Computed values

ωB97M-V/SMD//B3LYP-D4 predicts that the first intermediate in the aqueous cleavage of the Si-O bond of SiF3-OPO(OH)2 (a cluster model of phosphosilicate glass) by water (helped by H3PO4) (3 further explicit waters, etchant at 1 mol/L, associative path; at this point: adduct) has a Si-O Wiberg bond order (bond to the leaving group) of 0.64, an intrinsic atomic orbital charge on the central Si of 2.06 e and an intrinsic atomic orbital charge on the leaving O of -0.98 e.

HSE06+rVV10 on r2SCAN+rVV10 geometries gives one W atom on free-standing pristine monolayer 1H-MoS2 (where it lands, in a periodic sheet of 81 atoms) a highest filled level relative to the vacuum (on the atom's side) of -5.00 eV and a lowest empty level relative to the vacuum (on the atom's side) of -4.28 eV.

ωB97M-V//r2SCAN+rVV10 predicts that β-Si3N4(0001) with 6.0 F and 6.0 NH per nm² and adsorbed CO2 (not dissociated, surface concentration 0.67E14 cm-2) (remark: not checked against measurements) has an adsorption energy (negative if bound) of -0.25 eV.

rev-vdW-DF2//r2SCAN+rVV10 predicts that WF6 adsorbed on Ru(0001) (clean surface) (cell footprint 1.01 nm²) (remark: this method missed its lab check on desorption) has a molecular adsorption energy (negative if bound) of -0.62 eV.

r2SCAN+rVV10 predicts that the band of the Si-O stretch of O bonded to Hf and Si (mixed with the Hf-O stretch of O bonded to Hf and Si; one mode per cell) at the reacting site before the step Hf-O-H* + HfCl4 → Hf-O-HfCl3* + HCl (earlier: HfCl4 binds at O-H and loses Cl as HCl, then H2O replaces the grafted group's Cl with OH, releasing HCl (three times)) on low-cristobalite SiO2(101) (single-silanol coverage: 4.9 nm⁻²) (cell covering 1.6 square nanometres) (remark: such values missed their lab check in r2SCAN+rVV10) has a harmonic wavenumber of 1052 cm-1 and a harmonic wavenumber with D in place of H of 1046 cm-1.

r2SCAN+rVV10 gives a full inhibitor layer of trimethoxy(phenyl)silane (bound by SiPh(OMe)3 → SiC8H11O2* + CH3O*) on bare TiN(100) (1.78 nm² cell, 1.1 molecules per nm²) (remark: the full layer's count is a toss-up) a mean length of the Si-N bonds to the surface of 1.69 Å, a mean length of the O-Ti bonds to the surface of 2.29 Å, a mean Bader charge of a molecule's largest adsorbed fragment of 0.68 e and a change in the cell's dipole moment from the uninhibited surface (positive if its positive end points outward) of 0.53 e Å.

rev-vdW-DF2 gives SiH2 adsorbed on Co(0001) a shortest bond from adsorbate Si to surface Co of 2.21 Å, a shortest bond from adsorbate H to surface Co of 1.57 Å and a longest Si-H bond length within the adsorbate of 1.80 Å.

ωB97M-V//ωB97X-D3(BJ) gives the gas-phase dissociation B(CH2Ph)Cl2⁺ → BCl2 + CH2Ph⁺ (remark: not checked against measurements) a dissociation energy at 0 K of 2.58 eV.